bcc Mo Σ9 (114)[1-10] symmetrical tilt grain boundary containing F, interstitial solute, areal density 2.37 nm⁻² by r²SCAN -> shortest F-Mo distance 2.15 Å, Bader charge of the F solute -0.82 e, expansion normal to the boundary, relative to the clean one 0.17 Å